{"formula": "Cu2VTe2S2", "sg": "Cmm2", "xc": "PET-MAD-S 1.6 (machine-learned potential)", "remark": "doubtful: it includes the strain energy of another functional's geometry", "energy relative to the composition-weighted average of Cu2VS4 and Cu2VTe4 in their P-42m forms [meV/atom]": -32.61}